DFT results

Mg3La3TlGa2 (P-6, #174) by WC (remark: doubtful: it includes the strain energy of another functional's geometry) => excess enthalpy over a mechanical mixture of P-62m MgLaTl and P-62m MgLaGa 10.19 meV per atom